First-principles data

| Crystal | Functional | Mo-O distance in the transition state (breaking bond) [Å] | Magnitude of the transition state's imaginary frequency (rigid slab) [cm-1] | Net Bader charge on the adsorbate in the transition state [e] | Zero-point correction to the forward barrier [eV] |
|---|---|---|---|---|---|
| MoO(CH2CHCH2)(ads) → Mo(CH2CHCH2)(ads) + O(ads) on the Mo(110) surface | rev-vdW-DF2 | 2.81 | 266 | -1.58 | -0.04 |
| the reaction MoOBr* → MoBr* + O* on Si-terminated tetragonal MoSi2(112) | rev-vdW-DF2 | 2.27 | 112 | -1.24 | -0.02 |